{"formula": "Si-Ge bond oxidation in an aqueous medium with ClO⁻ as the oxidant (SiGe represented by a Si(GeH₃)₃-GeH₃ cluster)", "case": "one-step oxidation pathway at c_etchant = 1 M, model with 3 additional explicit H₂O", "xc": "ωB97M-V/C-PCM//B3LYP-D4", "remark": "this method missed its lab check", "Gibbs energy of the reactant complex relative to the separated reactants (25 °C) [kJ/mol]": 39.9, "Gibbs energy of the transition state relative to the separated reactants (Si-O forms, Ge-O forms, Si-Ge breaks and O-Cl breaks, 25 °C) [kJ/mol]": 67.2, "Gibbs energy of the product complex relative to the separated reactants (25 °C) [kJ/mol]": -353.4}
{"formula": "gas-phase dissociation SbMe2(NiPr2) → SbMe2 + NiPr2", "xc": "r²SCAN-D4//ωB97X-D3(BJ)", "remark": "not checked against measurements", "bond dissociation energy at 0 K [eV]": 1.91}
{"formula": "adsorbed COOH on Rh(111) with preadsorbed PF₃ at 3.0 per nm²", "case": "periodic surface cell of 1.01 square nanometres", "xc": "rev-vdW-DF2", "net Bader charge on the adsorbate [e]": -0.23, "work function change on adsorption [eV]": 0.02, "highest harmonic wavenumber of the adsorbate [cm-1]": 3550}
{"formula": "amorphous oxide with a metal composition of In:Ga:Zn = 3:2:1", "case": "In atom (bonded to 5 O; to 6 O without the defect; 2.40 Å from the defect) at an O vacancy holding one H (charge -1; as H on metal; the missing O was bonded to 1 In, 1 Ga and 2 Zn; nearest metals Ga at 1.8 Å, Zn at 2.1 Å, In at 2.4 Å, Zn at 2.7 Å and Ga at 3.2 Å)", "xc": "r²SCAN", "remark": "such values missed their lab check, which had only other elements; a learned potential made the glass; it may ionize in a larger cell; metals trap two of the electrons, and in HSE06 such forms are almost never as stable as charge +1", "quadrupole coupling C_Q of ¹¹⁵In [MHz]": -204, "field-gradient asymmetry η": 0.66}
{"formula": "Mo((CH₃)₃CN)2(N(CH₃)₂)2* → Mo((CH₃)₃CN)2(CH₃NCH₂)(N(CH₃)₂)* + H* on Mo(110) with 5.7 CH₃/nm² preadsorbed", "case": "periodic surface cell of 1.75 square nanometres", "xc": "harmonic transition-state theory on rev-vdW-DF2", "remark": "this method missed its lab check on clean surfaces' barriers; getting through the layer probably has a higher barrier; may be too fast, as any rise to the separated fragments isn't counted", "log10 of the forward rate constant in s⁻¹ (200 °C)": -2.8, "log10 of the forward rate constant in s⁻¹ (300 °C)": -1.3, "log10 of the forward rate constant in s⁻¹ (400 °C)": -0.3, "log10 of the reaction probability per collision from the gas (300 °C, if the layer doesn't block it)": -13.5}
{"formula": "ligand exchange [Al(C₂H₄NO₂)(H₂O)₄]²⁺ + C₂H₄NO₂⁻ ⇄ [Al(C₂H₄NO₂)₂(H₂O)₂]⁺ + 2 H₂O in aqueous medium", "case": "ligand, in any protonation state: glycinate", "xc": "LC-ωPBE-D3(BJ)/SMD//B3LYP-D4 with no outer waters", "remark": "the same calculation in ωB97M-V/SMD missed its lab check; the method's mean absolute error on like measurements is 10.4 log units", "log10 of the binding constant at 25 °C": 18.9}
{"formula": "trigonal Ta₂C (tantalum hemicarbide)", "sg": "P-3m1, trigonal", "case": "interstitial Cr (Crᵢ) diffusion", "xc": "r²SCAN", "Bader charge of Cr (at the transition state) [e]": -0.27, "magnetic moment of Cr (at the transition state) [μB]": 0, "relaxation volume (at the transition state) [Å³]": 17.3, "shortest Cr-C distance (at the transition state) [Å]": 2.04, "shortest Cr-Ta distance (at the transition state) [Å]": 2.06}
{"formula": "amorphous Ga-Zn oxide (Ga:Zn = 1:1)", "case": "Ga atom (with a share of the trapped electrons; neighbours O at 1.93, 1.93 and 1.96 Å; nearest metal Zn at 2.38 Å; 4.32 Å from the defect) at interstitial H (charge -1; as a hydroxyl; nearest metals Ga at 2.3 Å, Zn at 2.4 Å, Zn at 2.6 Å, Zn at 2.7 Å and Zn at 2.9 Å)", "xc": "r²SCAN ΔSCF", "remark": "not checked against measurements; a learned potential made the glass; metals trap two of the electrons; without the cell's charged background, about 0.2 eV higher per unit of positive charge", "core-level Ga 2p binding-energy shift (relative to its element's mean in the defect-free film) [eV]": -0.51}
{"formula": "fluorinated wurtzite ZnO(10-10) slab, 11.9 F per nm²", "case": "O atom (in C5HF6O2; bonded to C, and to Zn of the surface) of reacted hexafluoroacetylacetone (enol) (split into C5HF6O2 (on Zn) and H (on O)), 0.75 nm⁻² coverage", "xc": "r²SCAN on r²SCAN+rVV10 geometries", "remark": "the surface is metastable, as it has a lower form; other products may be lower", "Bader charge of O (ground state) [e]": -1.22, "Bader charge of O (with the core hole, counting its charge) [e]": -0.75, "adsorbate's gain of Bader electrons with the core hole (which overstates the charge transfer)": 0.18}
{"formula": "gas-phase reaction RuCp2 + Si(OH)(OSiH3)3 → RuCp(OH) + Si(OSiH3)3(cyclo[CHCHCHCHCH])", "case": "second reactant: a molecular model of a lone silanol; surface modeled: silica", "xc": "ωB97M-V//ωB97X-D3(BJ)", "remark": "not checked against measurements; another of the model's groups binds in the highest saddle, which may lie too low", "transition-state enthalpy at 298 K (relative to the separated reactants, singlet path, step 2 of 2) [kJ/mol]": 261.0}
{"formula": "amorphous oxide with a metal composition of In:Ga:Zn = 3:1:1", "case": "O atom (neighbours Zn at 1.94 Å (which has 3 O), Zn at 2.10 Å (4 O), In at 2.11 Å (5 O), In at 2.12 Å (5 O); 3.13 Å from the defect) at an O vacancy holding one H (charge +1; as H on metal; the missing O was bonded to 3 In and 1 Zn; nearest metals In at 2.1 Å, In at 2.2 Å, Zn at 2.6 Å, In at 2.7 Å and Zn at 2.9 Å)", "xc": "HSE06 on r²SCAN geometries", "remark": "such values missed their lab check; a learned potential made the glass", "quadrupole coupling C_Q of ¹⁷O [MHz]": -2.32, "field-gradient asymmetry η": 0.69}
{"formula": "cubic Zn₇MgSe₈", "sg": "F-43m, cubic", "case": "substitutional In impurity at the Mg site, ordered phase of the alloy, optimal growth conditions for incorporation, chemical potentials of 0 eV (In) and -1.58 eV (Mg) relative to their elemental references", "xc": "r²SCAN with HSE06 band edges", "remark": "not checked against measurements", "formation energy with Fermi level at valence band top (charge +1) [eV]": -1.35, "formation energy with Fermi level at valence band top (charge -1) [eV]": 4.11, "formation energy with Fermi level in mid gap [eV]": -0.11}